First-principles data

a fit to the RPA's screening (on r2SCAN's bands) gives Al2CaSe4 in Cccm an inverse range of the screening of 1.20 Å⁻¹.
a fit to the RPA's screening (on r2SCAN's bands) predicts that Ca3Al3N5 in P-1 has an inverse range of the screening of 1.35 Å⁻¹.
a fit to the RPA's screening (on r2SCAN's bands) predicts that KLiTe in P4/nmm has an inverse range of the screening of 1.11 Å⁻¹.
a fit to the RPA's screening (on r2SCAN's bands) predicts that grossite (CA2) has an inverse range of the screening of 1.37 Å⁻¹.